Calculated properties

| Formula | Space group | Case | Method | Remark | ΔHf [eV per atom] |
|---|---|---|---|---|---|
| ScHf2N3 | P-3m1, #164 | - | rev-vdW-DF2 | doubtful: it includes the strain energy of another functional's geometry | -2.20 |
| VNi12Ga3 | P4/mmm, #123 | - | rVV10 | doubtful: it includes the strain energy of another functional's geometry | -0.26 |
| Hf2ZrC2N | P3m1, #156 | - | r2SCAN+SOC | doubtful: it includes the strain energy of another functional's geometry | -1.44 |
| Y3PS2 | P-3m1, #164 | - | BEEF-vdW | doubtful: it includes the strain energy of another functional's geometry | -1.97 |
| IrRh5Co8 | C2 | - | PBEsol | - | 0.07 |
| NbTi2Se6 | C2/m, #12 | - | HSE06 | doubtful: it includes the strain energy of another functional's geometry | -1.15 |
| NiV2F12 | P-1, #2 | - | HSE06 | doubtful: it includes the strain energy of another functional's geometry | -2.71 |
| InAlSbAs | P3m1, #156 | - | HSE06 | - | -0.34 |
| Sn3P4 | R-3m, #166 | - | PBEsol | - | 0.03 |
| Pt4Al5In | Cm, #8 | - | HSE06 | - | -1.06 |
| Ba3Mg2Zn | P4/mmm, #123 | - | vdW-DF2 | doubtful: it includes the strain energy of another functional's geometry | -0.18 |
| NbMoSe4 | Pmma | - | BEEF-vdW | - | -0.72 |
| Nb3V3IrAu | R3, #146 | - | PBEsol | - | -0.25 |
| SrPdGa2 | R-3m, #166 | - | r2SCAN-L | doubtful: it includes the strain energy of another functional's geometry | -0.58 |
| TaPdNiTe3 | P2_1/m, #11 | ultrathin sheet, 1 layer | r2SCAN+D3(BJ) | - | -0.32 |
| ScIn3S6 | P2_1/m, #11 | - | PBEsol | - | -0.89 |
| LaScAl2 | P4/mmm, #123 | - | HSE06 | - | -0.46 |
| Ti3Zn3N | Fd-3m | - | r2SCAN+D3(BJ) | - | -0.84 |
| BaHfSe3 | Cmcm, #63 | - | r²SCAN | - | -1.84 |
| HfZrTi6Pd8In4Sb4 | C2 | - | r²SCAN | - | -0.65 |
| Mg2Au3Hg4 | C2/m | - | r2SCAN-L | doubtful: it includes the strain energy of another functional's geometry | -0.07 |
| ZrV2Ga4 | I4/mmm, #139 | - | PET-OMat-S (machine-learned potential) | - | -0.39 |
| BaCu2O2 | I4_1/amd, #141 | - | HSE06 | - | -1.46 |
| RuNi4Al5 | P4/mmm, #123 | - | GAM | doubtful: it includes the strain energy of another functional's geometry | -0.66 |
| Ta2Te2Se | Pm | - | PBEsol | doubtful: the cell's symmetry or starting geometry may have kept it from a lower structure | -0.43 |
| Mg5Bi | R32 | - | HSE06 | doubtful: it includes the strain energy of another functional's geometry | -0.04 |
| CaAuZn2 | Cmcm, #63 | - | LDA | doubtful: it includes the strain energy of another functional's geometry | -0.47 |
| Nb3WMo4 | P4/mmm, #123 | - | LDA | - | -0.12 |
| Sr6Te3S2Se | C2, #5 | - | PBEsol | - | -1.90 |
| Pd8InSn2 | Immm, #71 | - | PET-OMat-S (machine-learned potential) | - | -0.48 |
| Cd4AlGa3Bi4Te4 | R3m, #160 | - | r²SCAN | - | -0.27 |
| Mg2Pt5As2 | P4/mmm, #123 | - | r²SCAN | - | -0.51 |